Simulation summary

r²SCAN predicts that O11 S2 Te1 Zn3 (space group P1, triclinic) has a volume of 14.4 Å^3/atom.
r²SCAN+rVV10 predicts that beta-CdIn$_2$Se$_4$ (space group I-4, tetragonal) has a negative of the reaction energy for O$_2$ uptake of 4.00 eV per molecule and a relative mass taken up as O$_2$ in the first step of 7.3 %.
r²SCAN gives Cr2 Si2 Y1 (space group I4/mmm, tetragonal) a magnetic moment of 0.00 μ_B/atom.
r²SCAN+rVV10 predicts that Bi2 K1 Na5 (space group P4/mmm, tetragonal) has a formation energy from the elements of -0.50 eV/atom.